Nb1 O4 Sb1 (Pna21, #33) | r²SCAN | shear modulus G: 42.5 GPa | Young's modulus of elasticity: 107 GPa | Poisson ratio: 0.25 | theoretical density: 5.66 g cm⁻³ | K: 70.4 GPa | Ranganathan–Ostoja-Starzewski anisotropy index: 0.47 [observed: density = 5.68 g/cm³ (stibiocolumbite, calculated from unit cell, X-ray)]
Cd1 Mg1 S4 Zn2 (I-42m, #121) | r²SCAN | shear modulus G: 25.4 GPa | Young's modulus of elasticity: 67.8 GPa | Poisson ratio: 0.33 | theoretical density: 3.79 g cm⁻³ | K: 68.3 GPa | Ranganathan–Ostoja-Starzewski anisotropy index: 0.98
CuTi2O5 (C2/c) | r²SCAN | shear modulus G: 70.1 GPa | Young's modulus of elasticity: 185 GPa | Poisson ratio: 0.32 | theoretical density: 4.71 g cm⁻³ | K: 169 GPa | Ranganathan–Ostoja-Starzewski anisotropy index: 0.43
Pd1 Rh1 Sr4 (C2/c, #15) | r²SCAN | shear modulus G: 11.4 GPa | Young's modulus of elasticity: 30.1 GPa | Poisson ratio: 0.32 | theoretical density: 4.67 g cm⁻³ | K: 27.3 GPa | Ranganathan–Ostoja-Starzewski anisotropy index: 2.3
Cu1 La4 Pd1 (P4/mcc, #124) | r²SCAN | shear modulus G: 10.2 GPa | Young's modulus of elasticity: 28.5 GPa | Poisson ratio: 0.39 | theoretical density: 6.90 g cm⁻³ | K: 42.5 GPa | Ranganathan–Ostoja-Starzewski anisotropy index: 0.62
Fe3 Mn1 O12 Sr4 (Im-3m, #229) | r²SCAN+U | shear modulus G: 103 GPa | Young's modulus of elasticity: 254 GPa | Poisson ratio: 0.23 | theoretical density: 5.59 g cm⁻³ | K: 160 GPa | Ranganathan–Ostoja-Starzewski anisotropy index: 0.05
Au1 Pd4 Sc1 (Cmmm, #65) | r²SCAN | shear modulus G: 60.8 GPa | Young's modulus of elasticity: 162 GPa | Poisson ratio: 0.33 | theoretical density: 11.6 g cm⁻³ | K: 163 GPa | Ranganathan–Ostoja-Starzewski anisotropy index: 0.65
Ag1 Ga1 Sr3 (Cmcm, #63) | r²SCAN+rVV10 | shear modulus G: 14.3 GPa | Young's modulus of elasticity: 36.0 GPa | Poisson ratio: 0.26 | theoretical density: 4.35 g cm⁻³ | K: 24.7 GPa | Ranganathan–Ostoja-Starzewski anisotropy index: 0.18
Co1 Cu1 Pt1 Ti1 (Pmmm, #47) | r²SCAN | shear modulus G: 92.2 GPa | Young's modulus of elasticity: 235 GPa | Poisson ratio: 0.28 | theoretical density: 11.7 g cm⁻³ | K: 173 GPa | Ranganathan–Ostoja-Starzewski anisotropy index: 0.83
La2Mg3Cu2 (C2/m) | r²SCAN | shear modulus G: 20.8 GPa | Young's modulus of elasticity: 54.6 GPa | Poisson ratio: 0.31 | theoretical density: 4.76 g cm⁻³ | K: 48.5 GPa | Ranganathan–Ostoja-Starzewski anisotropy index: 1.6
Co3AlSi5 (C2/c) | r²SCAN | shear modulus G: 62.8 GPa | Young's modulus of elasticity: 169 GPa | Poisson ratio: 0.34 | theoretical density: 4.94 g cm⁻³ | K: 181 GPa | Ranganathan–Ostoja-Starzewski anisotropy index: 0.41
sodium orthoplumbate (P-1, #2) | r²SCAN | shear modulus G: 22.6 GPa | Young's modulus of elasticity: 59.0 GPa | Poisson ratio: 0.30 | theoretical density: 4.34 g cm⁻³ | K: 49.5 GPa | Ranganathan–Ostoja-Starzewski anisotropy index: 0.31